Computed values

GGA-PBE gives AlGa2N6Sc2Y in Pmm2, #25 (remark: doubtful: the cell and its end members may not have kept one structure) a mixing energy relative to YSc3Ga2N6 and YAl3Ga2N6 in the Pmm2 structure of 18.71 meV per atom.